DFT results

According to HISS, a (001)-oriented Mg₅Rh₄Ga₂ surface (space group P1̄) (7.5 Å film) has a density of states within about 0.2 eV of the Fermi energy of 0.307 states/eV per atom.
According to GGA-PBEsol, a (110)-oriented Sc₄PtIn₃ surface (space group P4/mmm) (6.8 Å film) has a WF of 3.9 eV.